DFT (PBEsol) gives the ruthenium impurity atom on the (111) facet of copper in Fm$\bar{3}$m, no. 225 (unreconstructed (557) slab with close-packed, square-faceted steps and 12.4 Å terraces, Ru embedded in the outermost layer on central terrace Cu sites at 7.6 Å intervals parallel to the step) (remark: converged only to about 0.04 eV) a work-function shift Δφ with respect to the clean surface of 0.08 eV.